ordered Al₀.₅In₁.₅O₃ (#155), R3 ordering, 38% unlike pairs by DFT-r2SCAN → total energy minus that of the R3 configuration in which 50% of pairs are unlike 3.511 meV atom⁻¹
LaY₃O₆ (#148), R3 ordering, 12% unlike pairs by DFT-PBE (remark: doubtful: it includes the strain energy of another functional's geometry) → total energy minus that of the R3 configuration in which 50% of pairs are unlike 7.478 meV atom⁻¹